First-principles data

Q: What does r2SCAN, with independent particles give for Fe2Ge3Tm3 in #63?
A: The film extinction coefficient at 365 nm is 2.11 and the index of refraction of the film at 365 nm is 2.54.

Q: What does HSE06 with independent particles, at 589 nm give for CdMg2O6W in #146 (wavelength: 589)?
A: The sub-direct-gap refractive index at 589 nm calculated with the HSE06 hybrid functional is 2.06 and the HSE06 birefringence at 589 nm (if below the direct band gap) is 0.050.

Q: What does r2SCAN give for GeMg3N4Sr in #8?
A: The a-axis lattice thermal conductivity at 300 K (r2SCAN, phonon BTE) is 7.37 W/m-K, the κph(300 K) parallel to b from the Peierls–Boltzmann equation at the r²SCAN level is 12.98 W/m-K, the c-axis lattice thermal conductivity at 300 K from the Boltzmann transport equation with r2SCAN is 6.35 W/m-K, the phonon mean free path at 50% cumulative lattice thermal conductivity at 300 K (BTE, r2SCAN) is 44.9 nm, the isotopically pure average lattice thermal conductivity at 300 K (r2SCAN, BTE) is 8.94 W/m-K and the r2SCAN BTE 4ph share of heat-carrying phonon scattering at T = 300 K is 5.0 %.

Task: estimate the anisotropic Eliashberg theory in r2SCAN result for Ga2Ni3Sr in #191.
Answer: anisotropic Migdal–Eliashberg critical temperature Tc (r²SCAN, SOC-corrected where applicable) 0.0 K

Q: What does r2SCAN give for 4H hexagonal perovskite barium rhodate(10-10)?
A: The surface energy per unit area is 0.93 J/m².

Task: estimate the r2SCAN with independent particles and G0W0's gap, at long wavelengths result for cubic cadmium selenide in #216 (gap: G0W0, wavelength: 589, thickness: 50).
Answer: index of refraction n(λ → ∞) at the independent-particle level 2.44 and independent-particle birefringence Δn in the long-wavelength limit 0.000
As measured, CdSe (P63mc) has a refractive index of 2.5 (300 K) and a size of the birefringence of 0.019 (single crystal, positive uniaxial).

Q: What does Boltzmann equation in r2SCAN+rVV10 give for As4BeCaSn2 in #82?
A: The relative coherence contribution to the lattice thermal conductivity at 300 K (BTE, r2SCAN) is 4.16 %, the ratio of κL in the most conductive direction to that in the least conductive at 300 K (Boltzmann transport, r²SCAN) is 1.33, the r2SCAN BTE phonon thermal conductivity κph in the direction of poorest heat conduction at 300 K is 1.66 W/m-K, the average phonon broadening relative to mode frequency at 300 K from the BTE with the r2SCAN functional is 1.93 % and the r²SCAN+rVV10 κl,avg at T = 300 K is 2.03 W/m-K.

Task: estimate the r2SCAN result for InNbS2 in #187.
Answer: r2SCAN electron-phonon resistivity at 300 K in the lowest-resistivity direction, including any SOC correction 66.86 μΩ cm

Q: What does PBEsol give for Nb3SiC in Cmcm?
A: The bulk resistivity at room temperature is 35.1 μΩ cm.

Q: What does r2SCAN+rVV10 give for Hg2In2Te in #166?
A: The shear modulus μ is 11 GPa and the modulus of elasticity in tension is 30 GPa.

Q: What does r2SCAN give for Sc2AgSi2 in P4/mbm?
A: The average volume per atom is 17.8 Å3/atom.

Task: estimate the r2SCAN result for GeMnNa2O4 in #7.
Answer: maximum atomic magnetic moment μ_max 3.97 μB, spontaneous magnetization 0.00 T and energy of the lowest non-ferromagnetic order relative to the ferromagnetic state -2 meV per magnetic atom

Q: What does r2SCAN give for Ba5Ir6O18 in #204?
A: The crystal density is 8.38 g/cm³, the formation energy with respect to competing phases is 140 meV per atom, the crystal binding energy relative to isolated atoms is 5.16 eV/atom and the DOS at EF is 0.25 per eV per atom.

Q: What does LDA give for Sc6C3Se2 in C2/m?
A: The magnetization M is 0.00 μB/atom.

Q: What does r2SCAN+rVV10 give for the (201) surface of ScCoSi in Pnma?
A: The vacuum work function is 3.92 eV.

Q: What does r2SCAN give for Ac2Ge4Sr3 in #14?
A: The average volume per atom is 31.1 Å3/atom.